SbNbBi2Cl2 (space group P3m1) by LDA → density of states N(E) averaged over approximately EF ± 0.2 eV 0.571 states/eV per atom
GdCo2Si2 (space group I4/mmm), -2.4% uniaxial strain along [001] by PBE → density of states N(E) averaged over approximately EF ± 0.2 eV 0.701 states/eV per atom, spin polarization near the Fermi level 15.95 %, largest local spin magnetic moment μ_spin 6.793 μB, energy relative to the unstrained structure 4.763 meV per atom, uniaxial stress (+ tensile, − compressive) -4.069 GPa
AgZn (space group Pm-3m), on the lattice of MnZn by optB88-vdW → density of states N(E) averaged over approximately EF ± 0.2 eV 0.213 states/eV per atom, mean Fermi velocity ⟨vF⟩ 15.59 10⁵ m/s
Ti2Sn (space group P6_3/mmc), +1% biaxial strain in the (0001) plane by PBEsol (remark: doubtful) → density of states N(E) averaged over approximately EF ± 0.2 eV 0.635 states/eV per atom
HfTa (space group P4/mmm), on the lattice of NbTa by PW91 → density of states N(E) averaged over approximately EF ± 0.2 eV 1.357 states/eV per atom
Re2SSeTe2 (space group P3m1) by MS2 → density of states N(E) averaged over approximately EF ± 0.2 eV 0.758 states/eV per atom
anti-CdI2-type dititanium oxide, at 4 GPa by GFN1-xTB (tight binding) → density of states N(E) averaged over approximately EF ± 0.2 eV 1.935 states/eV per atom, mean Fermi velocity ⟨vF⟩ 0.823 10⁵ m/s
TaPtS4 (space group P2/m) by RPBE → density of states N(E) averaged over approximately EF ± 0.2 eV 0.573 states/eV per atom
HfTi2NiSi4 (space group Pm), +1.5% biaxial strain in the (100) plane, other dimensions held by LDA → density of states N(E) averaged over approximately EF ± 0.2 eV 0.599 states/eV per atom
VHfTaS6 (space group P3m1), +2% uniaxial strain along [1-100], other dimensions held by PBE → density of states N(E) averaged over approximately EF ± 0.2 eV 0.350 states/eV per atom, spin polarization near the Fermi level 43.95 %, largest local spin magnetic moment μ_spin 1.441 μB
CSi3 (space group P-3m1) by PBE → density of states N(E) averaged over approximately EF ± 0.2 eV 0.178 states/eV per atom
HfNbW2Mo2 (space group Imm2) by PBEsol → density of states N(E) averaged over approximately EF ± 0.2 eV 0.563 states/eV per atom
omega-phase niobium by PBEsol (remark: doubtful: the average over energy may be far from the value at the Fermi level itself, and can even change the other way) → density of states N(E) averaged over approximately EF ± 0.2 eV 0.942 states/eV per atom
RuFe3Sn4 (space group R3) by PBE → density of states N(E) averaged over approximately EF ± 0.2 eV 0.923 states/eV per atom, spin polarization near the Fermi level -62.67 %, largest local spin magnetic moment μ_spin 1.957 μB
TaWS3Se (space group P3m1) by r²SCAN → density of states N(E) averaged over approximately EF ± 0.2 eV 0.405 states/eV per atom
Zr6BSnSi (space group P-6) by BLYP → density of states N(E) averaged over approximately EF ± 0.2 eV 0.757 states/eV per atom